Formula	Space group	Method	Result
Ca3Cu6Zn2	Im-3m, no. 229	DFT-r2SCAN	calcium 3d density of states at the Fermi energy per eV per calcium atom 0.51; copper 3d density of states at the Fermi energy per eV per copper atom 0.086; zinc 3d density of states at the Fermi energy per eV per zinc atom 0.009
La2ScZn3Ga4	P-4m2, no. 115	DFT-r2SCAN	unsigned quadrupole coupling constant (QCC) of Sc 9.56 MHz; highest Sc NQR frequency 2.05 MHz
beta-LiFePO4	-	r2SCAN+U	main component V_zz of the EFG tensor at P 0.72 ×10²¹ V/m²; phosphorus electric field gradient (EFG) asymmetry parameter 0.76
La2AgGaS5	Cmc2_1, no. 36	DFT-r2SCAN	m_e*[100] 0.25 m0; electron effective mass along c 1.6 m0; b-axis electron effective mass 9.8 m0